r2SCAN molecular dynamics run on bare bixbyite In2O3(111), recoil ejection of In from the surface, In recoil at polar 25° from the outward normal, random open azimuth, In 0.87 Å below the topmost atom with 5 bonds to surface O atoms, 1.78 nm² slab cell, 0 K (remark: not checked against measurements; it probably comes clear as an ion, and the cost of making it neutral is counted; a weaker kick sends it skimming sideways, and might free it in the end; from the kinematics of one elastic head-on hit from behind, so not a sputtering threshold) finished: lowest helium ion kinetic energy that can impart the threshold recoil = 130 eV, lowest neon ion kinetic energy that can impart the threshold recoil = 33.2 eV, lowest argon ion kinetic energy that can impart the threshold recoil = 22.0 eV, lowest krypton ion kinetic energy that can impart the threshold recoil = 17.3 eV, lowest xenon ion kinetic energy that can impart the threshold recoil = 16.9 eV, knock-on threshold (incident electron energy) = 568 keV
r2SCAN molecular dynamics run on Si(110) with H beyond one per top Si atom, the excess being 3.2 per nm², recoil ejection of H from the surface, H recoil perpendicular to and away from the surface, outermost site, 1 H–Si surface bond, cell area 1.25 nm², 0 K (remark: this method missed its lab check on differences between elements' cohesive energies; from the kinematics of one elastic head-on hit from behind, so not a sputtering threshold) finished: lowest helium ion kinetic energy that can impart the threshold recoil = 6.56 eV, lowest neon ion kinetic energy that can impart the threshold recoil = 23.3 eV, lowest argon ion kinetic energy that can impart the threshold recoil = 43.9 eV, lowest krypton ion kinetic energy that can impart the threshold recoil = 89.7 eV, lowest xenon ion kinetic energy that can impart the threshold recoil = 139 eV, knock-on threshold (incident electron energy) = 1.93 keV
r2SCAN molecular dynamics run on bare m-HfO2(-111) surface with HCl added (0.8 per nm²), recoil ejection of Cl from the surface, topmost Cl, bonded to 3 Hf atoms of the slab, initial velocity along the outward normal, 1.31 nm² supercell, T = 0 K (remark: not checked against measurements; it probably comes clear as an ion, and the cost of making it neutral is counted; from the kinematics of one elastic head-on hit from behind, so not a sputtering threshold) finished: lowest helium ion kinetic energy that can impart the threshold recoil = 16.6 eV, lowest neon ion kinetic energy that can impart the threshold recoil = 6.55 eV, lowest argon ion kinetic energy that can impart the threshold recoil = 6.08 eV, lowest krypton ion kinetic energy that can impart the threshold recoil = 7.25 eV, lowest xenon ion kinetic energy that can impart the threshold recoil = 9.04 eV, knock-on threshold (incident electron energy) = 89.9 keV
r2SCAN molecular dynamics run on H-modified Cu(111) (4.6 H nm⁻² added to the bare surface), recoil ejection of Cu from the surface, outward kick perpendicular to the surface on the Cu atom (9 Cu-Cu plus 2 Cu-H surface bonds, 0.91 Å below the top atom), 0.66 nm² supercell at 0 K (remark: this method missed its lab check on differences between elements' cohesive energies; it passes close to another atom; from the kinematics of one elastic head-on hit from behind, so not a sputtering threshold) finished: lowest helium ion kinetic energy that can impart the threshold recoil = 23.9 eV, lowest neon ion kinetic energy that can impart the threshold recoil = 7.28 eV, lowest argon ion kinetic energy that can impart the threshold recoil = 5.62 eV, lowest krypton ion kinetic energy that can impart the threshold recoil = 5.43 eV, lowest xenon ion kinetic energy that can impart the threshold recoil = 6.06 eV, knock-on threshold (incident electron energy) = 136 keV
r2SCAN molecular dynamics run on pristine Ir(111), recoil ejection of Ir from the surface, recoil direction 25° off the outward surface normal, random unblocked azimuth, given to an outermost Ir atom with 9 Ir-Ir bonds to the surface, 0.76 nm² supercell, 0 K (remark: this method missed its lab check on differences between elements' cohesive energies; from the kinematics of one elastic head-on hit from behind, so not a sputtering threshold) finished: lowest helium ion kinetic energy that can impart the threshold recoil = 149 eV, lowest neon ion kinetic energy that can impart the threshold recoil = 34.7 eV, lowest argon ion kinetic energy that can impart the threshold recoil = 20.9 eV, lowest krypton ion kinetic energy that can impart the threshold recoil = 14.1 eV, lowest xenon ion kinetic energy that can impart the threshold recoil = 12.4 eV, knock-on threshold (incident electron energy) = 642 keV